Simulation summary

[DFT-HSE06] stannite-type copper zinc tin sulphide: complexity factor of the electrons in HSE06 = 0.9, electron mass in HSE06, in the lightest direction = 0.19 mₑ, electron mass in HSE06, in the heaviest direction = 0.19 mₑ, least vertical distance from the electrons' band to the next, near its edge, in HSE06 = 1.65 eV, assured complexity factor of the electrons in HSE06 = 0.9, assured density-of-states mass of the electrons in HSE06 = 0.18 mₑ
[DFT-HSE06] natisite-type lithium titanosilicate: calculated band gap = 5.25 eV
[DFT-r2SCAN] PrMn2Si2 [I4/mmm, tetragonal]: shear modulus = 69 GPa, Young's modulus = 165 GPa
[DFT-r2SCAN] Y2Al [Pnma, orthorhombic]: bulk modulus = 57 GPa
[r2SCAN+U+rVV10] ZrSiO3 [R-3]: calculated band gap = 1.56 eV
[DFT-r2SCAN] Rb2BaO2 [P21/c, monoclinic]: magnetic moment = 0.00 μB/atom
[DFT-r2SCAN] L12 Cu3Ag: resistivity at 300 K of a square wire 8 nm wide in r2SCAN, with any correction for spin-orbit coupling = 11.7 μΩ cm, Drude lifetime of the electrons at 300 K = 26.7 fs, phonon-limited resistivity at 77 K by Ziman's formula in r2SCAN, with any correction for spin-orbit coupling = 0.43 μΩ cm, plasma energy in r2SCAN = 8.53 eV, rise of the phonon-limited resistivity with temperature at 300 K in r2SCAN, with any correction for spin-orbit coupling = 0.356 % per K, ratio of the highest to the lowest resistivity by direction in r2SCAN, with any correction for spin-orbit coupling = 1.00
[DFT-r2SCAN] LaOS [Cmce, orthorhombic]: formation energy = -2.90 eV/atom